DFT results

Crystal, Symmetry, Theory, D(EF) [per eV per atom]
SrCaMg₂Sn₂, "P3̄m1, trigonal", r2SCAN, 0.13
BaAgIn₂, "Cmcm, orthorhombic", r2SCAN, 0.47
Sc₂HfTiN₄, "P2/m, monoclinic", r2SCAN, 0.28
MgNiAu₆, "P4/mmm, tetragonal", r2SCAN, 0.36
A15 Mo3Os, Pm-3n, r2SCAN, 0.91
Y₅Ir₁₉P₁₂, "P6̄2m, hexagonal", r2SCAN, 0.36
PtPb₃Bi, "P4₂/mnm, tetragonal", r2SCAN+rVV10, 0.39
Pr₄Y₁₁S₂₂, "C2/m, monoclinic", r2SCAN, 0.069
Y5Rh3, P-1, r2SCAN, 0.75
Rh₂In₂Ga, "P4/mbm, tetragonal", r2SCAN, 0.51
Nb₄Ru₅Ir₄, "I4/m, tetragonal", r2SCAN, 0.61
MgAgAl, "Pnma, orthorhombic", r2SCAN, 0.28